Computed values

* Zn2MnPN4 (space group Fmm2, orthorhombic): r2SCAN meta-GGA calculated widest gap in the density of states around EF 0.827 eV, calculated energy separation between the highest filled and lowest empty states 0.197 eV
* RhPd3 (space group I4/mmm, tetragonal), Co substituting for Pd (Co(Pd)) (site 1 of 2), 1 out of 24: MACE-MPA-0 (machine-learned potential) substitution energy E_sub 0.09 eV